{"formula": "orthorhombic Pt5Ru", "sg": "Cmmm", "xc": "PBEsol", "remark": "without LO-TO splitting", "highest-frequency Γ mode without LO–TO splitting [cm-1]": 202}
{"formula": "orthorhombic LaNi2SiN", "sg": "Cmcm", "xc": "MACE-MPA-0 (machine-learned potential)", "remark": "without LO-TO splitting", "highest-frequency Γ mode without LO–TO splitting [cm-1]": 434}
{"formula": "MnMoP2", "sg": "P63/mmc", "xc": "PET-OMat-S (machine-learned potential)", "remark": "without LO-TO splitting", "highest-frequency Γ mode without LO–TO splitting [cm-1]": 416}
{"formula": "monoclinic SrLaFeSnO6", "sg": "Pc", "xc": "PET-OMat-S (machine-learned potential)", "remark": "not the ground state; without LO-TO splitting", "highest-frequency Γ mode without LO–TO splitting [cm-1]": 661}